Simulation summary

chromium zirconium vanadium carbide (Cr4ZrVC4) [C2/m, #12] | r2SCAN (remark: doubtful: it includes the strain energy of another functional's geometry) | formation enthalpy -0.17 eV/atom
ordered Sn0.1Si0.9 [I-4m2, #119] | PBE | formation enthalpy 0.06 eV/atom
CaCl2O2Ti [Pmm2, #25] | MS2 (remark: doubtful: it includes the strain energy of another functional's geometry) | formation enthalpy -2.58 eV/atom
ordered Zr0.4Ti0.6N [Immm, #71] | PET-OMat-S (machine-learned potential) | formation enthalpy -1.75 eV/atom
intermetallic Fe2CoGa [Fm-3m, #225] | PBEsol | formation enthalpy -0.07 eV/atom
NOTa [C2/m, #12] | LDA (remark: doubtful: it includes the strain energy of another functional's geometry) | formation enthalpy -2.41 eV/atom
BiGaGe2Te5 [P3m1, #156] | revPBE (remark: doubtful: it includes the strain energy of another functional's geometry) | formation enthalpy -0.12 eV/atom
Ga2AlSbAs2 [I-4m2] | r2SCAN | formation enthalpy -0.41 eV/atom
CGe4Si5 [Imm2, #44] | MACE-MPA-0 (machine-learned potential) | formation enthalpy 0.18 eV/atom
PtCuGa [F-43m] | PET-OMat-S (machine-learned potential) | formation enthalpy -0.13 eV/atom
AsNbSe4, 2D slab | PBE | formation enthalpy -0.33 eV/atom
AlNO4 [P3121, #152] | PBE (remark: doubtful: it includes the strain energy of another functional's geometry) | formation enthalpy -0.92 eV/atom
niobium tungsten molybdenum selenide (Nb2WMoSe8) [Pmm2, #25] | LDA (remark: doubtful: it includes the strain energy of another functional's geometry) | formation enthalpy -0.76 eV/atom
GeHf2O8Zr [C2/m, #12] | PBE | formation enthalpy -2.79 eV/atom
In2NP [P3m1, #156] | PBEsol (remark: doubtful: it includes the strain energy of another functional's geometry) | formation enthalpy 0.07 eV/atom
molybdenum tin sulfide (MoSn3S8) [R-3m, #166] | r2SCAN | formation enthalpy -0.46 eV/atom
cadmium manganese niobium oxide (Cd2Mn2Nb2O9) [P-3c1, #165] | PBE+U | formation enthalpy -2.34 eV/atom
calcium germanide (Ca2Ge) [P63/mmc, #194] | SevenNet-0 (machine-learned potential) | formation enthalpy -0.56 eV/atom
N8Si5Zr [Pm, #6] | revPBE (remark: doubtful: it includes the strain energy of another functional's geometry) | formation enthalpy -0.81 eV/atom
hafnium titanium carbide (Hf2TiC3) [P-3m1, #164] | PET-MAD-S 1.6 (machine-learned potential) | formation enthalpy -1.08 eV/atom
CdGeSe2 [I4/mcm, #140] | SevenNet-0 (machine-learned potential) (remark: doubtful: it includes the strain energy of another functional's geometry) | formation enthalpy -0.11 eV/atom
scandium copper sulfide (ScCu3S3) [R-3, #148] | r2SCAN (remark: doubtful: it includes the strain energy of another functional's geometry) | formation enthalpy -0.95 eV/atom
AsB2Ga2PSb2 [Pm, #6] | PBE | formation enthalpy 0.17 eV/atom
intermetallic Cu2IrAg [C2/m, #12] | PBEsol | formation enthalpy 0.24 eV/atom
ordered GeS0.125Se0.875 [Cm, #8] | rev-vdW-DF2 | formation enthalpy -0.27 eV/atom
HfN4Si2 [I-42d, #122] | PBEsol (remark: doubtful: it includes the strain energy of another functional's geometry) | formation enthalpy -1.46 eV/atom
Ge2SnSe2Te [I4/mmm] | PBE | formation enthalpy -0.22 eV/atom
chromium cobalt arsenide (CrCoAs2) [Pmc21, #26] | PBEsol | formation enthalpy -0.28 eV/atom
AgCuHg [Imma] | r2SCAN+rVV10 (remark: doubtful: it includes the strain energy of another functional's geometry) | formation enthalpy 0.16 eV/atom
TaTiN2 [Imm2] | rSCAN (remark: doubtful: it includes the strain energy of another functional's geometry) | formation enthalpy -1.49 eV/atom
intermetallic Pt3Co2Ni [Cmmm, #65] | revPBE (remark: doubtful: it includes the strain energy of another functional's geometry) | formation enthalpy -0.06 eV/atom
ordered Si0.5Ge0.5 [I-4m2, #119] | PBEsol | formation enthalpy 0.02 eV/atom